Al1 Li3 P2 (space group Cmce)
functional: DD-r²SCANH
difference between the lowest direct and fundamental band gaps (E_dir − Eg) in DD-r2SCANH: 0.00 eV

orthorhombic LaLuO₃
functional: DD-r²SCANH with spin-orbit coupling
difference between the lowest direct and fundamental band gaps (E_dir − Eg) in DD-r2SCANH: 0.09 eV

Al1 B2 In1 O6 (space group R-3)
functional: DD-r²SCANH with spin-orbit coupling
difference between the lowest direct and fundamental band gaps (E_dir − Eg) in DD-r2SCANH: 0.06 eV

ZnGaSbTe (space group Pmn21)
functional: DD-r²SCANH with spin-orbit coupling
difference between the lowest direct and fundamental band gaps (E_dir − Eg) in DD-r2SCANH: 0.00 eV

In1 O1 (space group I4/mmm)
functional: DD-r²SCANH with spin-orbit coupling
difference between the lowest direct and fundamental band gaps (E_dir − Eg) in DD-r2SCANH: 0.00 eV

Ca2 O6 Pb1 Zr1 (space group R-3)
functional: DD-r²SCANH with spin-orbit coupling
difference between the lowest direct and fundamental band gaps (E_dir − Eg) in DD-r2SCANH: 0.11 eV

Ba3 Cl2 Lu2 O5 (space group I4/mmm)
functional: DD-r²SCANH with spin-orbit coupling
difference between the lowest direct and fundamental band gaps (E_dir − Eg) in DD-r2SCANH: 0.00 eV

Cu1 In2 P1 Se2 (space group I-4m2)
functional: DD-r²SCANH with spin-orbit coupling
difference between the lowest direct and fundamental band gaps (E_dir − Eg) in DD-r2SCANH: 0.00 eV

Mg3 O12 Pb1 Ti4 (space group R-3)
functional: DD-r²SCANH with spin-orbit coupling
difference between the lowest direct and fundamental band gaps (E_dir − Eg) in DD-r2SCANH: 0.69 eV

Al1 B1 Cu1 N4 P1 (space group I-4)
functional: DD-r²SCANH with spin-orbit coupling
difference between the lowest direct and fundamental band gaps (E_dir − Eg) in DD-r2SCANH: 0.63 eV

Ge1 S1 (space group P2₁/m)
functional: DD-r²SCANH with spin-orbit coupling
difference between the lowest direct and fundamental band gaps (E_dir − Eg) in DD-r2SCANH: 0.19 eV

Al1 Cu1 Se4 Zn2 (space group I-42m)
functional: DD-r²SCANH with spin-orbit coupling
difference between the lowest direct and fundamental band gaps (E_dir − Eg) in DD-r2SCANH: 0.00 eV

Be1 Li1 O4 V1 (space group I-4)
functional: DD-r²SCANH
difference between the lowest direct and fundamental band gaps (E_dir − Eg) in DD-r2SCANH: 0.07 eV

Cl1 La1 N2 Sr2 (space group P-3m1)
functional: DD-r²SCANH with spin-orbit coupling
difference between the lowest direct and fundamental band gaps (E_dir − Eg) in DD-r2SCANH: 0.00 eV

LiBiO3 (space group Pnna)
functional: DD-r²SCANH with spin-orbit coupling
difference between the lowest direct and fundamental band gaps (E_dir − Eg) in DD-r2SCANH: 0.00 eV

Cd1 Cu1 S3 Sc1 (space group R3m)
functional: DD-r²SCANH with spin-orbit coupling
difference between the lowest direct and fundamental band gaps (E_dir − Eg) in DD-r2SCANH: 0.39 eV

Hf1 Li1 S6 Sc1 Zr1 (space group C2)
functional: DD-r²SCANH with spin-orbit coupling
difference between the lowest direct and fundamental band gaps (E_dir − Eg) in DD-r2SCANH: 0.53 eV

In1 O6 Ta1 Zn2 (space group R3)
functional: DD-r²SCANH with spin-orbit coupling
difference between the lowest direct and fundamental band gaps (E_dir − Eg) in DD-r2SCANH: 0.07 eV

Bi3 Li4 Sb1 Se8 (space group R-3m)
functional: DD-r²SCANH with spin-orbit coupling
difference between the lowest direct and fundamental band gaps (E_dir − Eg) in DD-r2SCANH: 0.30 eV

Pb6 Ra3 Se7 Te2 (space group P-31m)
functional: DD-r²SCANH with spin-orbit coupling
difference between the lowest direct and fundamental band gaps (E_dir − Eg) in DD-r2SCANH: 0.00 eV

P1 Se1 Si1 (space group Pnna)
functional: DD-r²SCANH with spin-orbit coupling
difference between the lowest direct and fundamental band gaps (E_dir − Eg) in DD-r2SCANH: 0.23 eV

tetragonal zircon BiVO4 (space group I41/amd)
functional: DD-r²SCANH with spin-orbit coupling
difference between the lowest direct and fundamental band gaps (E_dir − Eg) in DD-r2SCANH: 0.00 eV

Mg1 O6 V2 (space group C2/m)
functional: DD-r²SCANH
difference between the lowest direct and fundamental band gaps (E_dir − Eg) in DD-r2SCANH: 0.14 eV

BiIrS (space group P213)
functional: DD-r²SCANH with spin-orbit coupling
difference between the lowest direct and fundamental band gaps (E_dir − Eg) in DD-r2SCANH: 0.37 eV